Computed values

- UZr2C3 (C2/m, No. 12): r2SCAN meta-GGA compression modulus 224 GPa
- Er4Co2NiSi3I (P-6m2): r2SCAN meta-GGA compression modulus 80 GPa
- Ca4Sc7HfZr4AsS23 (P1, No. 1): r²SCAN+rVV10 compression modulus 50 GPa
- ThNbC2 (Pnma, No. 62): r2SCAN meta-GGA compression modulus 203 GPa